Calculated properties

| Formula | Symmetry | System | Functional | Remark | Result |
|---|---|---|---|---|---|
| baddeleyite-type HfO2 | - | (W_Hf–Ba_Hf) defect complex | HSE | the host may rearrange around Ba_Hf(0) | pairing energy (energy cost of separating the pair) for neutral pair from neutral constituents 4.54 eV |
| ordered Hf0.5Zr0.5O2 | No. 7 | (H_i–W_Hf) defect complex, ordered alloy structure | PBE0 | - | pairing energy (energy cost of separating the pair) for W_Hf²⁺ + H_i⁺ ⇌ (W_Hf–H_i)³⁺ -0.23 eV; pairing energy (energy cost of separating the pair) for W_Hf⁺ + H_i⁺ ⇌ (W_Hf–H_i)²⁺ -0.08 eV; pairing energy (energy cost of separating the pair) for W_Hf⁰ + H_i⁺ ⇌ (W_Hf–H_i)⁺ 0.15 eV; pairing energy (energy cost of separating the pair) for W_Hf⁺ + H_i⁻ ⇌ (W_Hf–H_i)⁰ 0.93 eV; pairing energy (energy cost of separating the pair) for W_Hf⁰ + H_i⁻ ⇌ (W_Hf–H_i)⁻ 0.23 eV; pairing energy (energy cost of separating the pair) for W_Hf⁻ + H_i⁻ ⇌ (W_Hf–H_i)²⁻ 0.35 eV |
| monoclinic ZrO2 | - | (N_O–Cl_O) defect complex | r²SCAN | - | pairing energy (energy cost of separating the pair) for Cl_O⁺ + N_O²⁺ ⇌ (Cl_O–N_O)³⁺ 0.32 eV; pairing energy (energy cost of separating the pair) for Cl_O⁺ + N_O⁻ ⇌ (Cl_O–N_O)⁰ 0.25 eV; pairing energy (energy cost of separating the pair) for Cl_O⁰ + N_O⁻ ⇌ (Cl_O–N_O)⁻ 0.15 eV |
| 4H-SiC | - | vanadium-for-Si substitution complexed with a B-for-C substitution | HSE | - | pairing energy (energy cost of separating the pair) for p-type limit, EF = Ev 0.30 eV; pairing energy (energy cost of separating the pair) for EF = Ev + Eg/2 0.50 eV; pairing energy (energy cost of separating the pair) for n-type limit, EF = Ec -0.91 eV; pairing energy (energy cost of separating the pair) for neutral pair from neutral constituents 1.47 eV |